Q: What does DFT-r2SCAN give for neutral lanthanum on the aluminum site in trigonal La3AuAl3Si2 [P31m] (27-atom supercell)?
A: The mean outward displacement of first-shell atoms from the defect site is 0.170 Å and the max. displacement of host atoms is 0.241 Å.

Q: What does DFT-HSE06 give for a ruthenium atom occupying a platinum lattice site (site 3 of 4) in monoclinic TiPt4Pd3Si8 [Pm] (1 of 8 replaced)?
A: The electronic density of states near the Fermi level (within about 0.4 eV) is 0.262 states/eV per atom.

Q: What does r²SCAN+SOC give for a neutral Pd vacancy (13-fold site) in Zr3Pd2Zn [P4mm] (24-atom cell, from the pure elements)?
A: The E_f is 2.04 eV.

Task: estimate the r²SCAN+D3(BJ) result for InGa5Se2S4 [Cm].
Answer: unit-cell parameter a 16.01 Å, b-axis lattice constant 3.688 Å and lattice parameter c 11.59 Å

Task: estimate the BEEF-vdW result for orthorhombic CSi3 [Pmmn].
Answer: volume 15.0 A^3/atom

Q: What does DFT-r2SCAN give for a neutral vacant silver site in orthorhombic Rb2AgBr3Cl [Amm2] (28-atom supercell)?
A: The electronic density of states near the Fermi level (within about 0.4 eV) is 0.463 states/eV per atom.

Task: estimate the Stillinger-Weber (force field) result for a (10-10)-oriented surface of trigonal CdZn2Se3 [P31m] (18.4-Å-thick slab).
Answer: surface energy per unit area 0.86 J/m²

Q: What does DFT-HSE06 give for hexagonal CaPd12 [P6/mmm]?
A: The ΔEf is -0.13 eV/atom.

Q: What does DFT-r2SCAN give for hexagonal ordered W0.5Mo0.5Ge [P-6m2]?
A: The electronic density of states near the Fermi level (within about 0.2 eV) is 0.314 states/eV per atom and the average band velocity magnitude at EF is 4.489 10⁵ m/s.

Q: What does BEEF-vdW give for a neutral antimony interstitial in monoclinic ordered InAs0.25Sb0.75 [Pm] (32-site supercell, all Δμ = 0 relative to the elemental phases) (remark: doubtful: it includes the strain energy of another functional's geometry)?
A: The E_f is 2.38 eV.

Q: What does PET-OMAD-S (machine-learned potential) give for GaAl3P3Bi [R3m]?
A: The elastic tensor component C44 is 29.75 GPa, the isotropic Poisson ratio (VRH) is 0.288, the speed of sound (longitudinal, polycrystalline) is 5.175 km s⁻¹, the transverse acoustic velocity vT in polycrystalline form is 2.822 km s⁻¹ and the Debye temperature from elastic wave velocities is 330.6 K.

Task: estimate the N12 result for the (100) surface of La2Zn2In [P4/mbm] (7.2 Å film) (remark: doubtful: it includes the strain energy of another functional's geometry).
Answer: surface energy per unit area 1.03 J/m²

Task: estimate the SevenNet-l3i5+D3(BJ) (machine-learned potential) result for orthorhombic Ca4AuAgN2 [Amm2].
Answer: VRH shear modulus G 30.46 GPa, modulus of elasticity (Hill average) 78.25 GPa, isotropic Poisson ratio (VRH) 0.284, speed of sound (longitudinal, polycrystalline) 4.377 km s⁻¹, transverse acoustic velocity vT in polycrystalline form 2.403 km s⁻¹ and Debye temperature from elastic wave velocities 296.8 K

Task: estimate the TM result for CaMg3 [P63/mmc].
Answer: electronic density of states near the Fermi level (within about 0.2 eV) 0.609 states/eV per atom

Task: estimate the BEEF-vdW result for orthorhombic dititanium carbide [Pnma].
Answer: electronic density of states near the Fermi level (within about 0.4 eV) 0.726 states/eV per atom

Q: What does DFT-HSE06 give for a (100)-oriented surface of monoclinic ordered CuIn0.5Al0.5SSe [C2] (11.0-Å-thick slab)?
A: The surface energy per unit area is 0.87 J/m².

Task: estimate the MS-PBEl result for a neutral magnesium interstitial in tetragonal Sr2MgIr4Sb3 [P-4m2] (30-atom supercell).
Answer: electronic density of states near the Fermi level (within about 0.4 eV) 0.477 states/eV per atom

Q: What does AM05 give for an iron atom occupying a copper lattice site (site 1 of 5) in trigonal AuCu5Sn3Bi3 [P3m1] (1 of 15 replaced)?
A: The electronic density of states near the Fermi level (within about 0.4 eV) is 0.450 states/eV per atom, the spin polarisation in the vicinity of the Fermi level is -11.78 %, the net μ_spin per cell is 2.633 μB and the highest spin moment of any atom is 2.378 μB.

Task: estimate the DFT-PBEsol result for the (010) surface of CaBi2O4 [Fdd2] (8.9 Å film).
Answer: computed min. direct gap 2.358 eV

Q: What does DFT-PBEsol give for a (110)-oriented surface of monoclinic CuBi3O6 [P2/m] (6.3-Å-thick slab)?
A: The surface energy per unit area is 0.36 J/m².

Q: What does HISS give for a (110)-oriented surface of tetragonal MnFe2Ni [P4mm] (3.4-Å-thick slab)?
A: The magnetic moment is 2.84 μB/atom.

Q: What does DFT-PBEsol give for trigonal Pd2Ag7 [P-31m]?
A: The lowest zone-center optical phonon frequency (negative if imaginary) is 72.18 cm⁻¹.

Q: What does mTASK give for a freestanding sheet of monoclinic indium sulphide [Cm] (N = 2 layers) (remark: doubtful)?
A: The electron affinity is 4.41 eV.

Q: What does DFT-r2SCAN give for Y substituting for W (site 2 of 2) in monoclinic WO3 [P21/c] (1 in 8)?
A: The average distance from the impurity site to the 6 nearest atoms is 2.203 Å and the relative change in volume per atom is 5.518 %.

Q: What does DFT-PBEsol give for neutral silicon on the platinum site in orthorhombic EuPt2Si2 [Fmmm] (30-atom supercell)?
A: The mean outward displacement of first-shell atoms from the defect site is 0.040 Å and the max. displacement of host atoms is 0.044 Å.

Task: estimate the PET-OMat-S (machine-learned potential) result for LuSc5Hf2N8 [Immm].
Answer: transverse acoustic velocity vT in polycrystalline form 4.574 km s⁻¹ and Debye temperature from elastic wave velocities 660.7 K

Task: estimate the r²SCAN+SOC result for a (100)-oriented surface of tetragonal YScCu [P4/nmm] (11.1-Å-thick slab).
Answer: electronic density of states near the Fermi level (within about 0.2 eV) 1.069 states/eV per atom

Q: What does vdW-DF3-opt2 give for a (11-20)-oriented surface of rhombohedral BaRh2In [R-3m] (9.2-Å-thick slab)?
A: The computed VBM–CBM gap is 0.00 eV.

Task: estimate the DFT-PBEsol result for a neutral vacant sulfur site (site 6 of 8) in trigonal ordered Cd0.125Hg0.375Zn0.5S [P3m1] (48-site supercell, all Δμ = 0 relative to the elemental phases).
Answer: E_f 3.52 eV

Q: What does DFT-PBEsol give for a (100)-oriented surface of tetragonal tricopper germanide [I4/mmm] (14.7-Å-thick slab)?
A: The work function is 4.75 eV.
Experiment gives Cu3Ge (Pmmn) a work function of 4.47 eV (epitaxial film on sapphire, average value, Kelvin probe force microscopy).

Task: estimate the DFT-r2SCAN result for the (11-20) surface of LaRuSbO6 [P312] (7.9 Å film).
Answer: surface energy per unit area 1.30 J/m²

Task: estimate the BEEF-vdW result for monoclinic InGa3Al2P6 [C2].
Answer: electron effective mass m* 0.20 m_0